DFT results

formula  system  functional  Ni–C bond distance in the adsorbate [Å]  C–O bond distance in the adsorbate [Å]
Ni(CO)4 adsorbed on (110)-oriented, Al/Ni-terminated NiAl after prior adsorption of 4.3 C2H5 per nm²  0.94 nm² cell  rev-vdW-DF2  1.81  1.15